The (10-11) surface of EuIn2P2 (space group P63/mmc) (ending in In (out of EuIn2) over In, P and Eu) was studied in r2SCAN+rVV10, where its electron work function equals 3.9 eV.

Within r²SCAN, a (111)-oriented Tb3InN surface (space group Pm-3m, cubic) (top layer N, then Tb3In) is found to have an electron work function of 4.2 eV.

a (111)-oriented FeSi-type PdGa surface (top layer half a plane of Ga, then Pd) was studied in r²SCAN, where its electron work function equals 4.4 eV.

Within r²SCAN, the (110) surface of HoNiB4 (space group I4/mmm) (ending in half a plane of B over B and Ho) is found to have an electron work function of 3.8 eV.

a (10-11)-oriented HfZrSbP surface (space group P63mc, hexagonal) (top layer Sb, then Zr and P) was studied in r²SCAN, where its electron work function equals 4.3 eV.

Within r²SCAN, a (10-10)-oriented NiTa3S6 surface (space group P6322, hexagonal) (top layer NiTa2S4, then Ta2S4) is found to have an electron work function of 4.5 eV.

a (100)-oriented B2 iron monosilicide surface (top layer half a plane of Si, then Fe) was studied in r²SCAN, where its electron work function equals 4.6 eV.

Within r²SCAN, a (100)-oriented VNi4P16 surface (space group C2/c, monoclinic) (top layer P, then P and 2 Ni) is found to have an electron work function of 5.3 eV.

a (110)-oriented PuPt surface (space group Cmcm, orthorhombic) (top layer Pu, then Pt) was studied in r²SCAN, where its electron work function equals 2.4 eV.

a (10-10)-oriented LiSmGe surface (space group P-62m, hexagonal) (top layer Li, then LiSmGe) was studied in r²SCAN, where its electron work function equals 2.7 eV.

Within r²SCAN, a (111)-oriented B2 GdCd surface (top layer Cd, then Gd) is found to have an electron work function of 3.8 eV.

The (10-11) surface of MnBe2 (space group P63/mmc) (ending in Mn over 2 Be) was studied in r²SCAN, where its electron work function equals 4.2 eV.

a (100)-oriented VMnNiPt surface (space group Pmmm, orthorhombic) (top layer MnNi, then VPt) was studied in r²SCAN, where its electron work function equals 4.0 eV.

Within r²SCAN, a (100)-oriented Sr3Zn2In4 surface (space group C2/m, monoclinic) (top layer In, then Sr) is found to have an electron work function of 3.4 eV.

a (0001)-oriented Ca2Ni3CuSi2 surface (space group P3m1, trigonal) (top layer Ca, then Ni) was studied in r²SCAN, where its electron work function equals 3.3 eV.

The (001) surface of Ti4GeSi3 (space group P21/m) (ending in half a plane of Ge over Ti) was studied in r²SCAN, where its electron work function equals 4.4 eV.

a (0001)-oriented Sc5Te3 surface (space group P63/mcm, hexagonal) (top layer 2 Sc, then Sc3Te3) was studied in r²SCAN, where its electron work function equals 2.9 eV.

Within r²SCAN, a (101)-oriented SrHg2 surface (space group Imma, orthorhombic) (top layer 2 Hg, then Sr) is found to have an electron work function of 3.8 eV.

a (103)-oriented YPd2Ge2 surface (space group I4/mmm, tetragonal) (top layer Pd, then Ge) was studied in r²SCAN, where its electron work function equals 4.2 eV.

The (10-11) surface of MoP (space group P-6m2) (ending in Mo over P) was studied in r²SCAN, where its electron work function equals 4.3 eV.

Within r²SCAN, a (10-10)-oriented Zr5Sb3S surface (space group P63/mcm, hexagonal) (top layer Sb, then Zr) is found to have an electron work function of 4.3 eV.

The (001) surface of LaNi2Ge2 (space group I4/mmm) (ending in La over Ge) was studied in r²SCAN, where its electron work function equals 2.3 eV.

The (100) surface of Zr4Co2In5 (space group P2/m) (ending in Zr over Zr and In) was studied in r²SCAN, where its electron work function equals 3.6 eV.

Within r²SCAN, a (010)-oriented LaNi4Si surface (space group Cmmm, orthorhombic) (top layer Ni, then 2 Ni) is found to have an electron work function of 5.0 eV.